With r²SCAN, we obtain for cubic TiMnRhPt (space group F-43m) a sizes of spin moments (with spin-orbit coupling, Ti) of 0.24 μB, a sizes of spin moments (with spin-orbit coupling, Mn) of 4.06 μB, a sizes of spin moments (with spin-orbit coupling, Rh) of 0.61 μB, a sizes of spin moments (with spin-orbit coupling, Pt) of 0.30 μB and a net spin moment (with spin-orbit coupling) of 5.34 μB per formula unit. Calculations on rhombohedral Sc4NiPt2 (space group R-3m) with r²SCAN yield a states at the Fermi level of 0.56 per eV per atom. With r²SCAN, we obtain for HfOsAs (space group P-62m) a formation energy of -0.62 eV/atom. With r²SCAN+U, we obtain for monoclinic Cs5RbZnFeO5 (space group Cm) an energy above hull of 18 meV/atom and a density of 4.80 g/cm³. With r²SCAN+U, we obtain for monoclinic Li4CuMn3(PO4)4 (space group Pm) an energy above hull of 8 meV/atom and a density of 3.57 g/cm³. With r²SCAN, we obtain for PtCu5Au4 (space group P4/mmm) a mean Bader basin volume (Pt) of 17.3 Å³, a mean Bader basin volume (Cu) of 10.8 Å³ and a mean Bader basin volume (Au) of 17.9 Å³. Calculations on BaHo4Si5O17 (space group P21/m) with r²SCAN yield a mean Bader basin volume (Ba) of 25.0 Å³, a mean Bader basin volume (Ho) of 13.4 Å³, a mean Bader basin volume (Si) of 2.8 Å³ and a mean Bader basin volume (O) of 15.6 Å³. With r²SCAN, we obtain for hexagonal Ca2PdIn3 (space group P63/mmc) a quadrupole coupling size (In) of 170 MHz and a highest NQR line (In) of 28.0 MHz.